DFT results

Crystal & Symmetry & Case & Theory & Remark & Result \\
\hline
CoNiCu3Al5 (110) surface & P4mm & 4.1 Å film & r2SCAN+rVV10 & doubtful & DOS spin polarization near E_F -2.96 % \\
orthorhombic perovskite scandium chromite (001) surface & - & 10.0 Å film & GGA-PBEsol & not the ground state & conduction band minimum below the vacuum level 3.50 eV \\